Formula & System & Method & Remark & ¹⁷O NMR quadrupolar coupling parameter C_Q [MHz] & Asymmetry η$_Q$ of the quadrupole coupling tensor \\
\hline
InGaZnO$_4$ (amorphous, low density, 4.75 g/cm³) & O atom (neighbours Ga at 1.84 Å (which has 3 O), Ga at 1.87 Å (4 O), In at 2.34 Å (5 O); 2.59 Å from the defect) at an O vacancy holding two H (charge 0; as two H on metals; the missing O was bonded to 2 In, 1 Ga and 1 Zn; nearest metals In at 2.0 Å, Ga at 2.3 Å, In at 2.5 Å, Zn at 2.5 Å and Zn at 3.4 Å) & HSE06 on r²SCAN geometries & such values missed their lab check; a learned potential made the glass & 5.36 & 0.42 \\